1. Na₂MnSnI₆ in R3, No. 146: HSE06 formation energy -1.04 eV per atom
2. Ni2Sn3 in P-3m1: r2SCAN formation energy 0.01 eV per atom
3. NbAuAl in P6₃/mmc, No. 194: HSE06 (remark: doubtful: it includes the strain energy of another functional's geometry) formation energy -0.33 eV per atom
4. MnAs2 in Pnnm: PBEsol formation energy -0.26 eV per atom
5. Au₂TiF₆ in P3̄1m, No. 162: r2SCAN formation energy -2.20 eV per atom
6. Hf₂NbCN₂ in I4mm, No. 107: vdW-DF3-opt1 formation energy -1.51 eV per atom
7. Cu₂ZrSTe₂ in C2/m, No. 12: r2SCAN formation energy -0.77 eV per atom
8. Ta₂CuAs₄ in P4̄m2, No. 115: HSE06 (remark: doubtful: it includes the strain energy of another functional's geometry) formation energy -0.17 eV per atom
9. TaRuAgCu in Pmmm, No. 47: r2SCAN formation energy 0.13 eV per atom
10. Ba₄CuZn in P4/mmm, No. 123: r2SCAN formation energy -0.05 eV per atom
11. Ir₆Cd₃AlGa₂ in Cmmm, No. 65: r2SCAN formation energy -0.26 eV per atom
12. LaNi₂Al₃ in P6/mmm, No. 191: r2SCAN+rVV10 formation energy -0.59 eV per atom